DFT results

With strained cells' stresses (r2SCAN), we obtain for CdAs2 [Pna21] (temperature: 900, bands: hse06, carriers: electrons, doping: 19) a P-wave modulus M as provided to AMSET of 80 GPa. With strained cells' stresses (r2SCAN), we obtain for BeZnSb4 [P41] (temperature: 600, bands: hse06, carriers: electrons, doping: 19) a P-wave modulus M as provided to AMSET of 86 GPa.